Relaxed structures from a DFT study of an O vacancy near the interface of HfO2 on GaN(0001)

They can include metastable forms and reference structures, such as a clean host or a free molecule. Learned potentials proposed many of the starting structures, and made any amorphous part.

A periodic cell (Ga75H4Hf36N75O72, charge +1, net moment 1 μB), relaxed in r2SCAN:
262
Lattice="11.4785 0 0 -0.4415 11.47 0 0.3635 -0.1144 23.3649" pbc="T T T"
N 6.774 0.467 0.065
N 0.69 1.788 0.144
N 9.057 2.684 0.117
N 5.876 3.432 0.089
N 2.657 4.054 0.129
N 11.109 4.803 0.127
N 10.297 7.926 0.079
N 1.036 10.311 0.065
N 4.945 6.501 0.226
N 7.053 8.698 0.208
N 4.211 9.414 0.22
N 8.079 5.689 0.281
N 1.905 7.094 0.26
N 9.408 11.017 0.264
N 3.749 1.046 0.407
Ga 4.486 4.649 0.677
Ga 0.585 8.49 0.726
Ga 8.874 9.157 0.698
Ga 8.541 0.923 0.763
Ga 7.621 3.844 0.811
Ga 9.91 6.148 0.817
Ga 2.853 10.663 0.768
Ga 0.18 0.062 0.909
Ga 5.48 1.696 0.89
Ga 10.805 3.034 0.867
Ga 1.344 5.314 0.891
Ga 5.89 10.135 0.852
Ga 2.364 2.271 0.996
Ga 6.715 6.927 0.985
Ga 3.631 7.71 0.987
N 8.521 0.821 2.731
N 4.504 4.632 2.717
N 0.552 8.458 2.714
N 8.934 9.202 2.7
N 0.124 0.031 2.816
N 5.44 1.595 2.818
N 10.735 3.072 2.817
N 7.634 3.87 2.773
N 1.416 5.372 2.822
N 9.838 6.152 2.774
N 5.872 10.032 2.804
N 2.771 10.723 2.757
N 2.332 2.32 2.888
N 6.731 6.915 2.879
N 3.627 7.69 2.889
Ga 6.772 0.326 3.437
Ga 3.675 1.022 3.433
Ga 8.953 2.586 3.422
Ga 5.848 3.394 3.409
Ga 2.774 4.127 3.445
Ga 8.081 5.641 3.448
Ga 4.947 6.384 3.446
Ga 1.838 7.174 3.433
Ga 10.262 7.952 3.383
Ga 7.186 8.73 3.422
Ga 4.105 9.489 3.439
Ga 1.016 10.21 3.419
Ga 9.37 10.977 3.387
Ga 0.553 1.808 3.486
Ga 11.134 4.864 3.455
N 9.368 10.97 5.347
N 6.744 0.28 5.376
N 3.642 1.028 5.374
N 0.534 1.801 5.415
N 8.939 2.565 5.381
N 5.843 3.352 5.362
N 2.747 4.108 5.392
N 11.125 4.861 5.404
N 8.053 5.633 5.394
N 4.95 6.395 5.391
N 1.842 7.158 5.387
N 10.246 7.927 5.353
N 7.17 8.695 5.375
N 4.082 9.455 5.386
N 0.982 10.207 5.373
Ga 11.567 0.007 6.009
Ga 8.503 0.774 6.019
Ga 5.413 1.551 5.981
Ga 2.314 2.307 5.997
Ga 7.612 3.843 6.007
Ga 4.518 4.614 6.013
Ga 1.411 5.373 6.03
Ga 9.813 6.15 6.031
Ga 6.717 6.913 6.018
Ga 3.617 7.669 6.009
Ga 0.519 8.427 6.024
Ga 8.928 9.195 6.024
Ga 5.847 9.964 6.015
Ga 2.749 10.715 6.012
Ga 10.692 3.08 6.051
N 5.403 1.519 7.918
N 2.297 2.292 7.939
N 11.553 0.008 7.96
N 8.488 0.746 7.971
N 10.689 3.069 8.021
N 7.606 3.822 7.957
N 4.509 4.597 7.951
N 1.396 5.355 7.992
N 9.793 6.13 7.99
N 6.695 6.901 7.979
N 3.595 7.65 7.969
N 0.498 8.408 7.98
N 8.911 9.183 7.983
N 5.823 9.936 7.961
N 2.73 10.701 7.956
Ga 3.636 1.025 8.546
Ga 5.827 3.297 8.542
Ga 6.708 0.241 8.589
Ga 0.55 1.773 8.609
Ga 8.908 2.525 8.594
Ga 2.745 4.069 8.554
Ga 11.106 4.87 8.65
Ga 8.017 5.618 8.594
Ga 4.922 6.382 8.603
Ga 1.831 7.145 8.609
Ga 7.146 8.686 8.643
Ga 4.06 9.431 8.597
Ga 0.954 10.202 8.573
Ga 9.369 10.95 8.648
Ga 10.208 7.908 8.658
N 6.698 0.213 10.534
N 3.644 1.019 10.471
N 5.817 3.267 10.466
N 2.762 4.042 10.491
N 7.977 5.597 10.543
N 0.935 10.195 10.507
N 0.567 1.77 10.588
N 8.892 2.489 10.567
N 4.876 6.367 10.57
N 1.791 7.12 10.59
N 10.181 7.89 10.619
N 7.119 8.687 10.599
N 4.03 9.421 10.552
N 9.377 10.94 10.612
N 11.095 4.864 10.662
Ga 2.37 2.275 11.141
Ga 10.671 3.035 11.085
Ga 7.549 3.794 11.061
Ga 4.523 4.537 11.115
Ga 1.459 5.281 11.125
Ga 6.667 6.902 11.149
Ga 0.465 8.447 11.13
Ga 2.708 10.723 11.072
Ga 8.439 0.672 11.169
Ga 5.397 1.506 11.164
Ga 3.551 7.662 11.19
Ga 11.579 -0.024 11.252
Ga 9.695 6.129 11.309
Ga 5.769 9.948 11.259
Ga 8.877 9.169 11.363
O 10.572 2.781 12.935
O 7.482 3.661 12.929
O 4.76 4.187 12.942
H 8.842 9.257 12.914
O 2.48 11.009 12.856
O 5.351 1.278 12.966
O 2.489 2.377 13.042
O 2.006 5.224 12.952
O 6.379 6.873 12.989
O 0.595 8.577 13.014
O 0.318 0.033 13.127
O 8.268 0.58 13.097
O 9.226 6.22 13.084
O 3.325 7.852 13.074
O 5.612 9.918 13.119
Hf 8.785 2.434 13.894
Hf 1.469 6.975 13.902
Hf 0.65 1.878 13.988
Hf 3.901 0.797 14.15
Hf 6.366 5.068 14.072
Hf 5.081 8.002 14.148
Hf 3.278 4.27 14.322
Hf 1.222 10.154 14.323
O 4.624 6.014 14.59
Hf 6.841 11.02 14.596
O 11.376 5.942 14.73
Hf 9.359 6.115 15.017
O 6.759 8.948 14.953
O 1.862 0.751 15.148
O 8.942 4.039 15.062
O 3.085 10.39 15.14
O 1.435 3.348 15.211
O 10.42 1.727 15.324
O 5.554 0.365 15.516
O 3.938 2.49 15.463
O 2.341 5.8 15.464
O 1.464 8.196 15.496
O 7.755 1.703 15.576
O 7.361 6.266 15.595
O 5.989 4.047 15.749
O 11.292 10.067 15.761
O 8.495 10.633 15.818
O 4.291 8.344 16.1
O 9.623 7.867 16.229
Hf 0.602 4.862 16.364
Hf 10.631 0.073 16.616
Hf 7.767 8.769 16.628
Hf 5.928 2.192 16.673
Hf 4.189 10.364 16.828
Hf 9.237 3.012 16.914
O 9.849 5.161 16.892
Hf 2.97 7.115 16.914
Hf 2.425 2.093 17.017
O 6.221 10.149 17.11
O 4.555 5.738 17.233
Hf -0.06 8.518 17.154
Hf 6.565 5.413 17.424
O 0.765 1.039 17.501
O 11.29 3.409 17.507
O 2.259 4.223 17.471
O 3.526 0.448 17.643
O 7.421 3.418 17.635
O 0.546 6.496 17.585
O 6.841 7.451 17.906
O 1.939 8.819 17.864
O 9.729 1.29 18.034
O 4.378 2.821 18.086
O 10.579 10.109 18.166
O 6.018 0.868 18.328
O 8.142 9.536 18.655
Hf 3.68 4.699 18.788
Hf 10.212 5.566 18.829
O 4.396 9.66 18.783
O 8.25 5.702 18.924
O 3.1 6.742 18.962
Hf 11.486 2.118 19.127
Hf 6.31 10.523 19.148
O 10.175 7.579 19.156
O 2.13 2.285 19.266
O 5.672 4.919 19.327
Hf 4.224 1.202 19.549
O 10.005 3.627 19.562
Hf 7.885 7.595 19.697
Hf 2.847 8.765 19.651
Hf 9.601 10.408 19.921
O 2.351 10.6 20.246
O 8.274 0.098 20.408
O 11.283 0.539 20.44
O 6.394 8.884 20.437
O 5.607 0.046 20.694
O 5.426 2.568 20.712
O 2.642 4.663 20.654
O 1.338 7.498 20.881
O 11.307 9.686 20.971
O 0.222 2.989 21.142
Hf 6.319 4.402 21.102
O 10.18 5.775 21.066
O 9.017 8.759 21.058
O 7.982 3.226 21.241
O 3.978 7.894 21.207
O 6.972 6.463 21.251
Hf 10.808 7.75 21.294
O 2.959 1.316 21.396
Hf 7.001 1.267 21.45
Hf 1.032 11.218 21.5
Hf 9.956 3.834 21.627
Hf 2.088 3.032 21.709
Hf 2.792 6.419 21.675
Hf 5.83 8.025 22.116
H 9.797 10.951 22.612
H 8.311 5.817 22.658
H 4.037 1.008 22.755

A periodic cell (Ga75H4Hf36N75O72, charge +2), relaxed in r2SCAN:
262
Lattice="11.4785 0 0 -0.4415 11.47 0 0.3635 -0.1144 23.3649" pbc="T T T"
N 10.297 7.903 0.05
N 1.002 10.319 0.045
N 6.745 0.447 0.07
N 0.642 1.749 0.118
N 8.986 2.675 0.133
N 5.798 3.453 0.105
N 11.136 4.752 0.082
N 2.619 4.061 0.161
N 8.083 5.65 0.217
N 4.945 6.465 0.196
N 1.895 7.074 0.196
N 7.041 8.664 0.169
N 4.199 9.396 0.189
N 3.684 1.05 0.275
N 9.374 11 0.254
Ga 4.437 4.652 0.746
Ga 0.589 8.477 0.685
Ga 8.86 9.128 0.675
Ga 2.83 10.649 0.705
Ga 8.508 0.903 0.78
Ga 5.425 1.691 0.847
Ga 7.55 3.835 0.817
Ga 9.914 6.125 0.772
Ga 5.873 10.099 0.828
Ga 0.143 0.025 0.917
Ga 10.738 3.011 0.864
Ga 1.342 5.344 0.91
Ga 3.61 7.687 0.936
Ga 2.331 2.265 0.963
Ga 6.704 6.902 0.961
N 8.506 0.805 2.734
N 4.482 4.625 2.742
N 9.83 6.129 2.732
N 0.551 8.444 2.683
N 8.928 9.183 2.677
N 2.764 10.719 2.707
N 0.107 0.015 2.814
N 5.41 1.579 2.776
N 10.719 3.057 2.804
N 7.61 3.857 2.769
N 1.402 5.369 2.829
N 3.619 7.675 2.848
N 5.866 10.011 2.78
N 2.315 2.302 2.855
N 6.724 6.896 2.854
Ga 6.747 0.309 3.413
Ga 3.655 1.007 3.415
Ga 8.936 2.572 3.417
Ga 5.827 3.373 3.403
Ga 2.75 4.109 3.443
Ga 11.121 4.852 3.446
Ga 8.074 5.628 3.431
Ga 4.937 6.383 3.441
Ga 1.837 7.171 3.425
Ga 10.262 7.933 3.353
Ga 7.18 8.713 3.401
Ga 4.093 9.476 3.403
Ga 1.014 10.196 3.393
Ga 9.355 10.955 3.382
Ga 0.54 1.793 3.474
N 10.251 7.912 5.328
N 9.368 10.955 5.338
N 6.738 0.269 5.355
N 3.636 1.015 5.356
N 0.535 1.79 5.403
N 8.938 2.554 5.373
N 5.838 3.336 5.353
N 2.742 4.092 5.386
N 11.125 4.848 5.393
N 8.055 5.622 5.378
N 4.948 6.386 5.382
N 1.846 7.148 5.377
N 7.17 8.681 5.354
N 4.078 9.443 5.357
N 0.985 10.193 5.351
Ga 0.093 -0.008 5.994
Ga 8.5 0.76 6
Ga 5.408 1.535 5.968
Ga 2.313 2.293 5.995
Ga 10.695 3.068 6.041
Ga 7.61 3.831 5.993
Ga 4.514 4.603 6.001
Ga 1.413 5.364 6.022
Ga 9.816 6.14 6.017
Ga 6.718 6.902 6.002
Ga 3.618 7.662 6.001
Ga 0.522 8.416 6.01
Ga 8.93 9.177 6.005
Ga 5.844 9.949 5.992
Ga 2.75 10.701 5.998
N 11.569 -0.003 7.948
N 5.409 1.505 7.905
N 2.31 2.282 7.939
N 7.614 3.811 7.946
N 4.515 4.587 7.941
N 5.831 9.923 7.942
N 2.74 10.69 7.946
N 8.498 0.734 7.956
N 10.706 3.06 8.014
N 1.412 5.346 7.987
N 9.808 6.121 7.978
N 6.704 6.89 7.961
N 3.605 7.641 7.963
N 0.512 8.398 7.972
N 8.923 9.169 7.965
Ga 3.647 1.01 8.542
Ga 5.83 3.285 8.523
Ga 6.717 0.228 8.567
Ga 0.565 1.76 8.601
Ga 8.925 2.514 8.57
Ga 2.757 4.061 8.557
Ga 11.125 4.863 8.64
Ga 8.03 5.612 8.569
Ga 4.933 6.371 8.592
Ga 1.845 7.135 8.608
Ga 10.223 7.9 8.645
Ga 7.157 8.674 8.621
Ga 4.07 9.421 8.587
Ga 0.965 10.19 8.569
Ga 9.385 10.936 8.624
N 5.827 3.252 10.45
N 6.718 0.203 10.514
N 3.667 1.004 10.472
N 2.787 4.033 10.503
N 7.999 5.592 10.518
N 4.046 9.413 10.548
N 0.952 10.186 10.511
N 0.595 1.76 10.589
N 8.924 2.483 10.552
N 4.898 6.357 10.564
N 1.817 7.111 10.6
N 10.205 7.885 10.609
N 7.14 8.675 10.58
N 9.405 10.928 10.591
N 11.131 4.861 10.659
Ga 7.567 3.787 10.998
Ga 8.466 0.66 11.121
Ga 2.4 2.263 11.14
Ga 10.705 3.034 11.064
Ga 4.552 4.529 11.12
Ga 6.688 6.892 11.134
Ga 0.487 8.435 11.135
Ga 2.724 10.711 11.074
Ga 5.423 1.491 11.155
Ga 1.495 5.276 11.151
Ga 3.58 7.653 11.189
Ga 5.792 9.934 11.232
Ga 11.597 -0.029 11.253
Ga 9.72 6.121 11.277
Ga 8.896 9.161 11.342
O 10.625 2.809 12.932
O 7.496 3.643 12.862
H 8.847 9.269 12.897
O 2.485 11.008 12.864
O 8.329 0.583 13.05
O 5.39 1.25 12.967
O 4.823 4.202 12.955
O 2.1 5.222 12.988
O 9.244 6.228 13.048
O 6.402 6.851 12.981
O 0.635 8.57 13.026
O 0.332 0.062 13.143
O 2.546 2.349 13.065
O 3.378 7.842 13.085
O 5.659 9.909 13.095
Hf 8.816 2.454 13.797
Hf 1.529 6.982 13.932
Hf 0.713 1.907 13.979
Hf 3.927 0.783 14.136
Hf 6.481 5.063 14.064
Hf 5.113 7.974 14.172
Hf 1.225 10.15 14.336
Hf 3.392 4.313 14.365
Hf 6.874 10.997 14.512
O 4.708 6.007 14.632
O 11.438 5.921 14.699
O 6.789 8.955 14.943
O 8.831 4.088 14.977
Hf 9.421 6.181 14.976
O 3.078 10.412 15.149
O 1.821 0.763 15.216
O 1.51 3.345 15.263
O 7.75 1.677 15.449
O 10.452 1.838 15.364
O 5.603 0.293 15.476
O 4.026 2.435 15.538
O 2.411 5.814 15.51
O 1.464 8.217 15.521
O 7.41 6.294 15.581
O 5.957 4.04 15.736
O 11.306 10.102 15.786
O 8.533 10.67 15.837
O 4.27 8.336 16.127
O 9.651 7.901 16.2
Hf 0.675 4.872 16.385
Hf 10.639 0.096 16.584
Hf 6.096 2.12 16.557
Hf 7.761 8.726 16.635
Hf 9.301 3.134 16.788
O 9.946 5.187 16.761
Hf 4.2 10.357 16.831
Hf 2.483 2.107 17.001
Hf 2.942 7.124 17.014
O 6.236 10.11 17.134
Hf -0.051 8.529 17.198
O 4.513 5.719 17.339
Hf 6.549 5.392 17.386
O 7.5 3.375 17.495
O 0.667 6.529 17.53
O 2.246 4.167 17.582
O 3.463 0.376 17.673
O 0.795 1.293 17.749
O 11.241 3.64 17.775
O 6.785 7.428 17.895
O 1.927 8.854 17.938
O 9.645 1.355 17.968
O 10.588 10.201 18.148
O 5.97 0.893 18.261
O 3.844 2.668 18.565
O 8.179 9.453 18.631
O 8.321 5.73 18.734
Hf 10.277 5.509 18.804
O 4.367 9.74 18.82
Hf 3.708 4.73 18.963
O 5.809 4.543 19.129
O 3.09 6.775 19.069
O 10.311 7.581 19.06
Hf 6.353 10.456 19.145
Hf 11.075 2.119 19.186
Hf 4.25 0.956 19.609
O 9.737 3.658 19.605
Hf 7.895 7.513 19.674
Hf 2.82 8.825 19.743
Hf 9.605 10.334 19.914
O 8.322 0.05 20.347
O 11.203 0.505 20.429
O 6.41 8.811 20.387
O 2.478 10.712 20.438
O 1.881 4.713 20.559
O 5.711 -0.091 20.701
O 5.42 2.345 20.828
O 2.497 1.66 20.908
O 1.339 7.617 20.851
O 10.146 5.806 20.993
O 9.035 8.675 21.013
O 11.32 9.716 20.978
Hf 6.126 4.287 21.079
O 4.269 5.044 21.062
O 11.385 2.87 21.181
O 6.931 6.363 21.156
O 3.956 7.9 21.221
O 7.878 3.17 21.267
Hf 10.845 7.736 21.266
Hf 7.051 1.198 21.457
Hf 0.958 11.318 21.512
Hf 2.739 6.343 21.557
Hf 9.76 3.885 21.658
Hf 1.738 3.219 21.864
Hf 5.805 7.963 22.075
H 4.052 1.067 22.628
H 8.238 5.811 22.613
H 9.765 10.955 22.603

A periodic cell (Ga75H4Hf36N75O72), relaxed in r2SCAN:
262
Lattice="11.4785 0 0 -0.4415 11.47 0 0.3635 -0.1144 23.3649" pbc="T T T"
N 6.724 0.434 0.072
N 0.598 1.663 0.141
N 8.933 2.626 0.083
N 5.769 3.413 0.099
N 4.888 6.407 0.136
N 10.269 7.899 0.079
N 1.002 10.286 0.095
N 2.593 4.011 0.192
N 10.975 4.754 0.165
N 1.858 7.074 0.233
N 7.019 8.647 0.198
N 4.171 9.363 0.178
N 3.664 1.006 0.316
N 8.02 5.651 0.255
N 9.343 10.961 0.295
Ga 0.555 8.471 0.715
Ga 8.836 9.104 0.699
Ga 2.808 10.619 0.74
Ga 8.485 0.868 0.78
Ga 5.394 1.651 0.848
Ga 10.719 2.946 0.804
Ga 7.536 3.807 0.791
Ga 4.384 4.598 0.762
Ga 1.254 5.286 0.823
Ga 9.841 6.142 0.825
Ga 5.848 10.092 0.822
Ga 2.264 2.228 0.92
Ga 6.644 6.877 0.948
Ga 3.589 7.651 0.931
Ga -0.321 11.445 0.941
N 8.473 0.78 2.744
N 0.514 8.421 2.714
N 8.891 9.159 2.707
N 2.739 10.688 2.739
N 5.381 1.556 2.786
N 2.277 2.271 2.845
N 10.68 3.022 2.784
N 7.579 3.835 2.76
N 4.453 4.599 2.751
N 1.357 5.34 2.784
N 9.778 6.127 2.781
N 3.591 7.647 2.846
N 5.83 9.991 2.781
N -0.368 11.446 2.848
N 6.672 6.875 2.85
Ga 6.716 0.288 3.416
Ga 3.619 0.992 3.409
Ga 8.907 2.552 3.407
Ga 5.801 3.347 3.399
Ga 2.699 4.08 3.412
Ga 11.082 4.821 3.415
Ga 8.025 5.606 3.434
Ga 4.9 6.355 3.448
Ga 1.799 7.129 3.404
Ga 10.226 7.919 3.384
Ga 7.141 8.688 3.403
Ga 4.065 9.446 3.412
Ga 0.985 10.17 3.412
Ga 9.321 10.933 3.396
Ga 0.505 1.768 3.461
N 6.708 0.247 5.362
N 3.609 0.998 5.359
N 0.5 1.772 5.401
N 8.904 2.536 5.372
N 5.809 3.316 5.353
N 2.708 4.075 5.371
N 11.091 4.828 5.38
N 8.016 5.604 5.385
N 4.918 6.367 5.389
N 1.816 7.125 5.369
N 10.218 7.898 5.356
N 7.137 8.661 5.363
N 4.052 9.419 5.366
N 0.957 10.174 5.371
N 9.332 10.937 5.355
Ga 11.538 -0.023 5.996
Ga 8.468 0.746 6.008
Ga 5.38 1.518 5.971
Ga 2.279 2.277 5.982
Ga 10.662 3.052 6.035
Ga 7.579 3.813 5.997
Ga 4.48 4.581 5.994
Ga 1.378 5.343 6.011
Ga 9.783 6.117 6.014
Ga 6.685 6.884 6.014
Ga 3.585 7.64 6.003
Ga 0.496 8.395 6.015
Ga 8.895 9.163 6.022
Ga 5.816 9.931 6.002
Ga 2.725 10.684 5.997
N 5.388 1.493 7.91
N 2.28 2.269 7.928
N 7.588 3.8 7.948
N 4.491 4.574 7.936
N 2.718 10.675 7.944
N 11.535 -0.015 7.951
N 8.47 0.724 7.963
N 10.671 3.049 8.009
N 1.381 5.335 7.979
N 9.777 6.105 7.979
N 6.678 6.879 7.975
N 3.58 7.628 7.966
N 0.486 8.384 7.975
N 8.892 9.16 7.983
N 5.807 9.912 7.952
Ga 3.621 0.999 8.532
Ga 5.808 3.276 8.531
Ga 2.731 4.049 8.546
Ga 6.696 0.215 8.587
Ga 0.533 1.751 8.597
Ga 8.892 2.503 8.585
Ga 11.095 4.849 8.642
Ga 8.002 5.595 8.585
Ga 4.907 6.356 8.6
Ga 1.819 7.122 8.609
Ga 10.194 7.884 8.648
Ga 7.127 8.664 8.646
Ga 4.048 9.409 8.597
Ga 0.94 10.182 8.562
Ga 9.352 10.93 8.644
N 6.703 0.192 10.533
N 3.645 0.996 10.454
N 5.811 3.25 10.454
N 2.766 4.027 10.482
N 7.975 5.578 10.533
N 0.932 10.188 10.496
N 0.562 1.756 10.575
N 8.89 2.473 10.557
N 4.878 6.349 10.567
N 1.797 7.11 10.595
N 10.181 7.874 10.609
N 7.114 8.671 10.601
N 4.032 9.408 10.553
N 9.373 10.928 10.612
N 11.103 4.852 10.657
Ga 7.544 3.774 11.05
Ga 5.398 1.487 11.145
Ga 2.373 2.255 11.119
Ga 10.668 3.023 11.073
Ga 4.527 4.522 11.129
Ga 1.471 5.268 11.136
Ga 0.464 8.44 11.12
Ga 2.705 10.707 11.074
Ga 8.438 0.661 11.185
Ga 6.668 6.883 11.155
Ga 3.565 7.649 11.198
Ga 11.577 -0.035 11.253
Ga 9.695 6.112 11.3
Ga 5.768 9.935 11.285
Ga 8.876 9.152 11.357
O 5.381 1.265 12.945
O 10.585 2.791 12.928
O 7.499 3.643 12.912
O 2.088 5.251 12.938
H 8.861 9.242 12.908
O 2.498 10.997 12.859
O 2.514 2.339 13.005
O 4.818 4.211 12.951
O 6.407 6.867 12.996
O 0.619 8.613 12.993
O 0.33 0.049 13.128
O 8.3 0.594 13.117
O 9.212 6.223 13.066
O 3.389 7.852 13.083
O 5.627 9.912 13.144
Hf 8.808 2.458 13.908
Hf 1.523 7.02 13.878
Hf 0.695 1.907 13.951
Hf 3.945 0.784 14.133
Hf 6.466 5.074 14.108
Hf 5.14 8.013 14.187
Hf 3.367 4.335 14.35
Hf 1.23 10.165 14.338
O 4.711 6.012 14.626
O 11.416 5.959 14.645
Hf 6.903 11.052 14.666
O 8.868 4.108 15.044
Hf 9.406 6.194 15.005
O 6.839 8.98 14.965
O 1.468 3.403 15.118
O 1.884 0.81 15.174
O 3.085 10.422 15.163
O 10.464 1.841 15.362
O 4.011 2.489 15.41
O 2.4 5.894 15.407
O 5.577 0.36 15.543
O 1.44 8.265 15.463
O 7.757 1.705 15.558
O 7.41 6.336 15.609
O 6 4.077 15.792
O -0.13 10.175 15.813
O 8.572 10.708 15.895
O 4.297 8.339 16.115
O 9.701 7.935 16.223
Hf 0.674 4.9 16.282
Hf 10.721 0.194 16.688
Hf 6.005 2.195 16.713
Hf 7.825 8.781 16.665
O 9.945 5.261 16.805
Hf 2.555 2.123 16.924
Hf 9.311 3.122 16.909
Hf 4.201 10.338 16.851
Hf 2.975 7.07 16.996
O 6.259 10.15 17.109
O 2.426 4.211 17.248
Hf 0.017 8.576 17.174
O 4.575 5.79 17.321
Hf 6.59 5.453 17.448
O 0.722 6.55 17.451
O 0.878 1.276 17.626
O 7.491 3.442 17.611
O 11.305 3.635 17.615
O 3.543 0.426 17.707
O 6.846 7.504 17.948
O 2.067 8.856 17.873
O 9.793 1.44 18.034
O 4.31 2.718 18.157
O 10.682 10.221 18.191
O 6.153 0.895 18.341
O 8.244 9.542 18.652
Hf 10.355 5.616 18.786
O 8.386 5.809 18.777
O 4.456 9.785 18.846
Hf 3.668 4.637 18.86
O 2.967 6.618 19.052
O 10.509 7.641 19.085
Hf 6.426 10.531 19.141
Hf 11.529 2.367 19.238
O 5.766 4.788 19.251
O 1.918 3.277 19.511
Hf 4.368 1.02 19.636
O 9.993 3.752 19.625
Hf 7.935 7.574 19.74
Hf 2.891 8.809 19.715
Hf 9.702 10.485 19.934
O 11.438 0.62 20.338
O 8.403 0.156 20.406
O 2.473 10.636 20.41
O 6.497 8.924 20.459
O 5.774 -0.009 20.738
O 5.542 2.435 20.721
O 1.432 7.791 20.937
O 3.885 4.687 21.029
O 9.986 5.943 21.033
O 4.1 7.789 21.024
O 9.101 8.753 20.983
O 2.9 1.535 21.121
O 11.273 9.835 21.133
Hf 6.076 4.372 21.151
O 6.892 6.431 21.176
O 11.559 2.982 21.32
O 7.889 3.391 21.259
Hf 10.897 7.804 21.276
Hf 7.13 1.313 21.474
Hf 1.508 -0.074 21.556
Hf 2.008 3.409 21.588
Hf 2.717 6.404 21.641
Hf 9.872 3.988 21.668
Hf 5.806 8.014 22.056
H 8.239 5.792 22.636
H 9.781 10.872 22.646
H 3.991 1.01 22.665
